Computed values

reaction HfHCpCl2* → HfHCl2* + (Cp)* on Hf/N-terminated HfN(100) by rev-vdW-DF2 (remark: DFT didn't follow the whole path) -> hafnium-carbon distance in the activated complex (bond being broken) 2.43 Å, transition-state imaginary-mode wavenumber with immobile slab atoms, sign dropped 89 cm-1, transition-state net Bader charge of the adsorbate -1.07 e, ΔE$_{ZPE}$‡ for the forward reaction -0.10 eV